Computed values

Formula & Method & Result \\
\hline
Pt-terminated Pt/Co bilayer on Rh(111) at an imposed strain ε = +1% & our DFT code (PBE) & d-band center εd -2.64 eV; energy of the most favorable exchange with the second layer 0.75 eV; OH scaling-relation residual 0.32 eV; overpotential for ORR 0.480 V; hydrogen overvoltage 0.07 V \\
Pt/Os(0001) with an interlayer of Re (170 °C) & VASP (RPBE) & d-band center εd -2.74 eV; energy of the most favorable exchange with the second layer 1.14 eV; CO adsorption energy E_ads -0.944 eV; metal–CO stretching wavenumber at the top site 435 cm^-1; atop CO C-O stretch 2065 cm^-1 \\
Rh3Pd overlayer on the Os(0001) substrate at 0 °C & our DFT code (PBE) & d-band center εd -2.04 eV; energy of the most favorable exchange with the second layer 0.79 eV; CO adsorption energy E_ads -1.73 eV; atop CO C-O stretch 2020 cm^-1 \\
rhodium sandwich structure with Pd3Cu on top and Pt(111) as the substrate & VASP (RPBE) & d-band center εd -1.78 eV \\